At the r²SCAN level, the orthorhombic In2Ba (121) surface (space group Imma) shows a WF of 3.15 eV.
At the r²SCAN level, the (31-2) surface of SrPd3P2 (space group C2/m) shows a WF of 3.75 eV.
At the r²SCAN level, the monoclinic Ga3Pt8Nd3 (100) surface (space group C2/m) shows a WF of 3.36 eV.
At the r²SCAN level, the (11-24) surface of TiAuAl (space group P63/mmc) shows a WF of 4.16 eV.
At the r²SCAN level, the tetragonal Au4Pd4Mg (301) surface (space group I4/mmm) shows a WF of 4.96 eV.
According to r²SCAN, the cubic ordered Hf0.5Ti0.5Ru (331) surface (space group Fm-3m) has a WF of 3.99 eV.
According to r²SCAN, the orthorhombic Sn3NiY (201) surface (space group Pbcm) (NM calculation) has a WF of 3.95 eV.
At the r²SCAN level, the tetragonal NiTh2C2 (110) surface (space group I4/mmm) (NM calculation) shows a WF of 2.93 eV.
At the r²SCAN level, the (210) surface of CrGe (space group P213) shows a WF of 4.54 eV.
In experiments on Ni2Si (Pnma), the work function is 4.94 eV. At the r²SCAN level, the (11-20) surface of θ-Ni2Si (space group P63/mmc) (no spin) shows a WF of 5.09 eV.
According to r²SCAN, the hexagonal Sn3CuZr5 (11-22) surface (space group P6_3/mcm) has a WF of 3.85 eV.
According to r²SCAN, the monoclinic Al3Y5C4 (20-3) surface (space group C2/m) has a WF of 3.26 eV.
According to r²SCAN, the tetragonal ZnZr2 (001) surface (space group I4/mmm) has a WF of 4.05 eV.
At the r²SCAN level, the monoclinic Ti5Te8 (31-2) surface (space group C2/m) shows a WF of 4.38 eV.
According to r2SCAN+rVV10, the tetragonal SnLa2Se (105) surface (space group I4_1/amd) has a WF of 3.26 eV.
At the PBEsol level, the rhombohedral Al3NiZr2 (11-23) surface (space group R-3m) (NM calculation) shows a WF of 4.04 eV.
At the r²SCAN level, the tetragonal Al3Mn (213) surface (space group I4/mmm) shows a WF of 4.25 eV.
At the r²SCAN level, the (102) surface of Fe3Rh (space group P4/mmm) shows a WF of 4.69 eV.
At the r2SCAN+rVV10 level, the (100) surface of PdSe2I (space group Pmma) shows a WF of 5.48 eV.
According to r²SCAN, the monoclinic In4Nd3Li2 (20-1) surface (space group C2/m) has a WF of 2.51 eV.
At the r²SCAN level, the tetragonal Pt8V (211) surface (space group I4/mmm) shows a WF of 5.08 eV.
According to r²SCAN, the (10-11) surface of NiAs-type ScTe (space group P63/mmc) has a WF of 2.59 eV.
According to r²SCAN, the cubic GaPtTi6 (201) surface (space group Pm-3) has a WF of 4.05 eV.
At the r²SCAN level, the tetragonal Ga4V2Dy (001) surface (space group I4/mmm) shows a WF of 3.56 eV.
At the r²SCAN level, the (151) surface of Fe5Co (space group Cmmm) shows a WF of 4.44 eV.
At the r²SCAN level, the (100) surface of Co21In2B6 (space group Fm-3m) shows a WF of 4.44 eV.
According to r²SCAN, the tetragonal NbSr2O4 (001) surface (space group I4/mmm) has a WF of 2.15 eV.
At the r²SCAN level, the hexagonal GaMn3 (20-21) surface shows a WF of 4.27 eV.
At the r²SCAN level, the rhombohedral CoV8 (22-43) surface (space group R-3) shows a WF of 3.71 eV.
According to r²SCAN, the orthorhombic Co2GdB6 (121) surface (space group Immm) has a WF of 4.41 eV.
According to r²SCAN, the tetragonal FeMnCaGe2 (001) surface (space group I-4m2) has a WF of 2.68 eV.
At the r²SCAN level, the trigonal ordered Zr0.5Ti1.5C (0001) surface (space group P-3m1) shows a WF of 3.73 eV.